{"compound": "triclinic Al3 Ni1 Y3", "space_group": "No. 2", "method": "vdW-DF-C09", "electronic DOS in a window of about ±0.4 eV centered on the Fermi energy [states/eV per atom]": 0.912}
{"compound": "monoclinic Pt1 S6 Sn2", "space_group": "No. 12", "system": "Br-on-S substitution (next to 1 Pt and 2 Sn), 1 in 18", "method": "MS2", "remark": "doubtful: it includes the strain energy of another functional's geometry", "substitution energy [eV]": 0.74}
{"compound": "rhombohedral I2 La2 Pb1", "space_group": "No. 166", "system": "nanosheet, 2 layers", "method": "r2SCAN+rVV10+SOC", "electron affinity χ [eV]": 4.04}
{"compound": "YHfGe", "space_group": "P4/nmm", "system": "Sc substituting for Hf, 1 in 8", "method": "AM05", "remark": "doubtful: it includes the strain energy of another functional's geometry", "substitution energy [eV]": -0.06}
{"compound": "monoclinic Hg3 Se2 Te1", "space_group": "No. 9", "system": "Cl-on-Te substitution, 1 in 6", "method": "SG4", "remark": "doubtful: it includes the strain energy of another functional's geometry", "substitution energy [eV]": -0.23}
{"compound": "trigonal Ag1 Al1 Co2", "space_group": "No. 156", "method": "EAM (force field)", "bulk modulus B_0 [GPa]": 130}
{"compound": "orthorhombic B4 Ni6 Pd1 Pt1", "space_group": "No. 38", "method": "r²SCAN", "average distance between Pt and its 15 nearest neighbours [Å]": 2.541}
{"compound": "monoclinic Ba1 Nb1 O8 P2", "space_group": "No. 12", "system": "neutral O monovacancy (site 1 of 3), 36-atom cell, from the pure elements", "method": "MACE-MPA-0 (machine-learned potential)", "formation energy E_f [eV]": 4.23}
{"compound": "monoclinic In1 K2 O4 Sc1", "space_group": "No. 10", "system": "P-on-O substitution (next to 2 In and 1 Sc), 1 in 16", "method": "r²SCAN", "total magnetization of the cell [μB]": 1, "max. atomic spin moment m_s [μB]": 0.495}
{"compound": "B4P3Sb", "space_group": "Amm2", "system": "neutral P vacancy (site 1 of 2), 64-atom cell", "method": "B3LYP", "total magnetization of the cell [μB]": 1, "max. atomic spin moment m_s [μB]": 0.206}
{"compound": "In2 La6 Sb1", "system": "(10-10)-oriented film, about 8 Å thick (on the ordered crystal's own axes), with Ga for the outermost In", "method": "AM05", "remark": "doubtful", "electronic DOS in a window of about ±0.2 eV centered on the Fermi energy [states/eV per atom]": 1.467}
{"compound": "rhombohedral ordered InP0.8As0.2", "space_group": "No. 166", "system": "(11-20) surface, 7.7 Å film", "method": "LDA", "remark": "doubtful: it includes the strain energy of another functional's geometry", "E_surf [J/m^2]": 0.76}
{"compound": "orthorhombic Ni5 Si1", "space_group": "No. 65", "system": "(010) surface, 20.4 Å film", "method": "GGA-PBEsol", "electronic DOS in a window of about ±0.2 eV centered on the Fermi energy [states/eV per atom]": 1.180, "spin polarisation of the electronic states near the Fermi level [%]": -22.76, "max. atomic spin moment m_s [μB]": 0.238}
{"compound": "triclinic Al3 As4 Ga5 P4", "space_group": "No. 2", "method": "GGA-PBEsol", "D_calc [g/cm^3]": 5.053, "nearest-neighbor distance averaged over all atoms [Å]": 2.539, "lattice parameter along the a axis [Å]": 7.010, "lattice parameter b [Å]": 7.136, "unit-cell edge length c [Å]": 7.266, "average distance between Al and its 6 nearest neighbours [Å]": 2.585}
{"compound": "TaSi2C3", "space_group": "P3m1", "method": "r²SCAN", "lattice parameter along the a axis [Å]": 2.825, "unit-cell edge length c [Å]": 9.547, "D_calc [g/cm^3]": 6.872, "nearest-neighbor distance averaged over all atoms [Å]": 1.846, "minimum distance between any two atoms [Å]": 1.500}
{"compound": "NaCl-type plutonium monobismuthide", "method": "BEEF-vdW", "remark": "not the ground state", "theoretical bandgap [eV]": 0.00}
{"compound": "tetragonal C1 Hf4 N3", "space_group": "No. 123", "system": "(110) surface, 9.1 Å film", "method": "GGA-PBEsol", "E_surf [J/m^2]": 1.74}
{"compound": "orthorhombic Mo4 Ta1 W1", "space_group": "No. 65", "method": "GGA-PBEsol", "formation energy from the elements [eV atom⁻¹]": -0.10}
{"compound": "AcZnAsO", "space_group": "P4/nmm", "method": "r²SCAN", "m_e* [mₑ]": 0.22}
{"compound": "rhombohedral Al4 Ir1 Ni2 Rh1", "space_group": "No. 166", "method": "vdW-DF2", "remark": "doubtful: it includes the strain energy of another functional's geometry", "formation energy from the elements [eV atom⁻¹]": -0.74}
{"compound": "rhombohedral Bi1 Ni1 Sn1", "space_group": "No. 166", "method": "GGA-PBEsol", "theoretical bandgap [eV]": 0.00}
{"compound": "CaOCl", "space_group": "C2/m", "system": "sheet, 2 layers", "method": "HSE06+D3", "theoretical direct gap E_g,dir [eV]": 5.447, "orientationally averaged effective hole mass (harmonic average) [mₑ]": 1.645}
{"compound": "Mo4 S5 Se2 Te1", "system": "neutral Mo monovacancy (next to 5 S and 1 Te) in a sheet, 36-atom cell", "method": "HISS", "remark": "doubtful", "ionisation energy [eV]": 5.73}
{"compound": "γ′-Ni3Al", "space_group": "Pm-3m", "system": "Pb substituting for Ni, 8.33% Pb", "method": "AM05", "total magnetization of the cell [μB]": 0.000, "max. atomic spin moment m_s [μB]": 0.000}